Computed values

We ran r²SCAN with HSE06 band edges on interstitial H in AgMnO4 [P21/c] (remark: further charges may be stable) and found that its number of unpaired electrons per defect of charge +1 is 0.00 and its number of unpaired electrons per defect of charge 0 is 1.
We ran r2SCAN on the (101) surface of La3NiSi3 [Imm2] (ending in Si over La, Si, La and Ni and, on the other side, ending in La over Si and Ni) and found that its average surface energy of the two slab faces is 1.16 J m⁻² and its mean tensile surface stress τ (in-plane average) is 0.9 N/m.
We ran r²SCAN with HSE06 band edges on the Vac(Ba) defect in monoclinic dibarium germanate [#14] (site 4e at 0.32 0.66 0.58) and found that its number of unpaired electrons per defect of charge +2 is 0.00, its number of unpaired electrons per defect of charge 0 is 0.00, its number of unpaired electrons per defect of charge -1 is 1 and its number of unpaired electrons per defect of charge -2 is 0.00.
When As vacancy in LaAsO4 [I41/a] (in the growth that favours it most) is calculated with r²SCAN with HSE06 band edges (remark: further charges may be stable), the defect formation energy ΔHD,q (q = -3, EF = EV) is 15.48 eV, the defect formation energy ΔHD,q (q = -4, EF = EV) is 19.08 eV and the defect formation energy ΔHD,q (q = -5, EF = EV) is 21.91 eV.
When the Al(Be) defect in tetragonal BeZnGe₂As₄ [#82] is calculated with HSE06, the (+/0) CTL above the VBM is 1.28 eV and the donor ionization energy (+/0) is 0.02 eV.
We ran PBE0 on Ga on Zr's site next to Hf on Zr's site in monoclinic ZrO2 [P21/c] (remark: the host may rearrange around Ga_Zr–Hf_Zr(+2); the host may rearrange around Ga_Zr(+2)) and found that its binding energy (positive = bound) for Ga(Zr)²⁺ + Hf(Zr)⁰ -> (Ga(Zr)–Hf(Zr))²⁺ is 0.00 eV.
We ran r2SCAN on fcc caesium(110) surface (outermost layer half a layer of Cs, subsurface Cs) and found that its surface energy γ is 0.08 J m⁻².
When the N(P) defect in monoclinic barium tin phosphide (Ba₃SnP₃) [#14] (site 4e at 0.34 0.03 0.08) is calculated with r²SCAN+rVV10 with HSE06 band edges (remark: further charges may be stable), the no-phonon line energy for hole trapping by the defect in charge state -2 is 0.93 eV, the relaxation energy E_rel (hole capture, initial charge -2) is 0.39 eV, the average phonon energy for hole capture in charge state -2 is 25 meV, the lower limit on the Huang–Rhys factor for hole capture by a center of charge -2 is 16.0, the classical barrier ΔEb for non-radiative hole capture in the -2 charge state is 0.18 eV and the luminescence band maximum for radiative capture of a hole by the defect with charge -2 is 0.54 eV.
We ran r²SCAN with HSE06 band edges on the Cr(Zn) defect in tetragonal ZnGa₂SiAs₄ [#121] and found that its photoluminescence linewidth at room temperature for recombination of a valence-band hole with the defect in charge state -1 is 0.19 eV.
We ran r²SCAN with HSE06 band edges on the Vac(O) defect in monoclinic lanthanum zirconium oxide [#12] (site 2c at 0 0 0.5) and found that its number of unpaired electrons per defect of charge +2 is 0.00, its number of unpaired electrons per defect of charge +1 is 1, its number of unpaired electrons per defect of charge 0 is 0.00, its number of unpaired electrons per defect of charge -1 is 1 and its number of unpaired electrons per defect of charge -2 is 2.
When a (100) slab of tetragonal cesium cadmium chloride (Cs₃CdCl₅) [#140] (outermost layer CsCl₂, subsurface CsCdCl) is calculated with r²SCAN+rVV10, the displacement of surface chlorine atoms away from the middle of the slab is 0.02 Å and the displacement of surface cesium atoms away from the middle of the slab is 0.04 Å.
When triclinic C₁₂H₁₂CdCl₂N₂O₂ [#2] is calculated with HSE06, the calculated monolayer band gap is 3.86 eV.
We ran HSE06 on the Vac(O) defect in monoclinic lanthanum dititanate (site 2a at 0.4 0.76 0.06) (remark: further charges may be stable) and found that its no-phonon line energy for hole trapping by the defect in charge state +1 is 3.67 eV, its relaxation energy E_rel (hole capture, initial charge +1) is 1.10 eV, its average phonon energy for hole capture in charge state +1 is 68 meV, its lower limit on the Huang–Rhys factor for hole capture by a center of charge +1 is 16.0, its classical barrier ΔEb for non-radiative hole capture in the +1 charge state is 1.50 eV and its luminescence band maximum for radiative capture of a hole by the defect with charge +1 is 2.57 eV.
We ran r2SCAN on the (010) surface of Zr3SiC [Cmcm] (ending in 2 Si over 2 Zr) and found that its E_vac − EF is 4.84 eV.
When the Vac(In) defect in tetragonal Ag₂InBS₄ [#82] (in the growth that favours it most) is calculated with r²SCAN with HSE06 band edges, the defect formation energy ΔHD,q (q = +2, EF = EV) is 1.38 eV, the defect formation energy ΔHD,q (q = +1, EF = EV) is 1.09 eV, the defect formation energy ΔHD,q (q = -1, EF = EV) is 2.95 eV, the defect formation energy ΔHD,q (q = -2, EF = EV) is 4.35 eV and the defect formation energy ΔHD,q (q = -3, EF = EV) is 5.32 eV.
We ran r²SCAN with HSE06 band edges on the Vac(Si) defect in 3C-carborundum [#216] (remark: further charges may be stable) and found that its number of unpaired electrons per defect of charge +2 is 0.00 and its number of unpaired electrons per defect of charge +1 is 1.
When the C(Ge) defect in half-Heusler TiPtGe [#216] (in the growth that favours it most) is calculated with r²SCAN with HSE06 band edges (remark: further charges may be stable), the formation energy with the Fermi level at midgap is 4.44 eV.
When the Srᵢ defect in tetragonal strontium beryllium nitride (SrBe₂N₂) [#140] is calculated with r²SCAN with HSE06 band edges, the (2+/+) CTL above the VBM is 2.50 eV, the (2+/+) CTL below the CBM is 0.56 eV, the (+/0) CTL above the VBM is 2.95 eV and the donor ionization energy (+/0) is 0.12 eV.
When rhombohedral YBrF₂ [#166] is calculated with r²SCAN+rVV10, the calculated monolayer band gap is 5.51 eV.
We ran r²SCAN with HSE06 band edges on the Vac(O) defect in orthorhombic tellurium(IV) oxide [#43] (in the growth that favours it most) (remark: further charges may be stable) and found that its defect formation energy ΔHD,q (q = +2, EF = EV) is -2.54 eV, its defect formation energy ΔHD,q (q = +1, EF = EV) is -0.71 eV and its defect formation energy ΔHD,q (q = 0, EF = EV) is 1.16 eV.
When the Se(Zn) defect in tetragonal ordered Hg₀.₅Zn₀.₅Se [#122] is calculated with r²SCAN+rVV10 with HSE06 band edges (remark: further charges may be stable), the (2+/+) CTL above the VBM is 0.21 eV, the (2+/+) CTL below the CBM is 0.79 eV, the (+/0) CTL above the VBM is 0.42 eV and the donor ionization energy (+/0) is 0.58 eV.
When orthorhombic La₅N₄F(013) surface [#71] (outermost layer F, subsurface La and, on the other side, outermost layer La, subsurface N, La and N) is calculated with r2SCAN, the average surface energy of the two slab faces is 1.07 J m⁻² and the mean tensile surface stress τ (in-plane average) is -0.6 N/m.
When orthorhombic perovskite CaCoO₃ is calculated with r²SCAN+U, the shortest Co–O bond length is 1.78 Å and the shortest Ca–O bond length is 2.28 Å.
When the (001) surface of UFeGa5 [P4/mmm] (ending in half a plane of Fe over 2 Ga) is calculated with r2SCAN, the E_vac − EF is 4.07 eV.
We ran HSE06 on monoclinic lithium cerium manganese chloride (Li₂CeMnCl₈) [#10] and found that its calculated monolayer band gap is 1.56 eV.
When the C(N) defect in tetragonal calcium zinc nitride (Ca₂ZnN₂) [#139] is calculated with r²SCAN with HSE06 band edges, the (+/0) CTL above the VBM is 0.52 eV, the donor ionization energy (+/0) is 1.13 eV, the acceptor ionization energy (0/-) is 1.00 eV and the (0/-) CTL below the CBM is 0.65 eV.
We ran r²SCAN+U on the (10-12) surface of SrCaVF6 [P-31c] (ending in 2 F over F) and found that its surface energy γ is 0.57 J m⁻².
We ran r²SCAN+U on a (511̄) slab of monoclinic calcium manganese oxide (Ca₅MnO₆) [#12] (outermost layer Ca₅MnO₆, subsurface Ca₅MnO₆, from the bulk band edges) and found that its ionization energy is 3.59 eV.
When a (001) slab of orthorhombic barium strontium titanium oxide (BaSr₂TiO₅) [#71] (outermost layer Sr, subsurface 2 O, from the bulk band edges) is calculated with r2SCAN, the EA is -1.06 eV.
We ran HSE06 on the Vac(O) defect in trigonal Fr₃Lu(PO₄)₂ [#164] (site 2d at 1/3 2/3 0.87) (remark: further charges may be stable) and found that its (2+/+) CTL above the VBM is 1.71 eV, its (2+/+) CTL below the CBM is 4.37 eV, its (+/0) CTL above the VBM is 2.81 eV and its donor ionization energy (+/0) is 3.27 eV.
We ran r²SCAN with HSE06 band edges on the Vac(O) defect in barytocalcite Ba₀.₅Ca₀.₅CO₃ (site 4f at 0.35 0.54 0.11) and found that its number of unpaired electrons per defect of charge +2 is 0.00, its number of unpaired electrons per defect of charge +1 is 1, its number of unpaired electrons per defect of charge 0 is 0.00, its number of unpaired electrons per defect of charge -1 is 1 and its number of unpaired electrons per defect of charge -2 is 0.00.
When the Vac(O) defect in alpha-Y₂TiO₅ (site 4c at 0.27 0.25 0.38) is calculated with r²SCAN with HSE06 band edges (remark: further charges may be stable), the no-phonon line energy for hole trapping by the defect in charge state +1 is 3.60 eV, the relaxation energy E_rel (hole capture, initial charge +1) is 1.12 eV, the average phonon energy for hole capture in charge state +1 is 59 meV, the lower limit on the Huang–Rhys factor for hole capture by a center of charge +1 is 19.0, the classical barrier ΔEb for non-radiative hole capture in the +1 charge state is 1.36 eV and the luminescence band maximum for radiative capture of a hole by the defect with charge +1 is 2.48 eV.